Q: What does HSE06 hybrid DFT give for Cs$_{2}$B$_{2}$ZrO$_{6}$ in R$\bar{3}$m?
A: The atomic volume is 16.7 Å³/atom.